Simulation summary

tetragonal Ca2ThGeMo2O12 [#88]
functional: HSE06
magnetization M: 0.00 μ_B/atom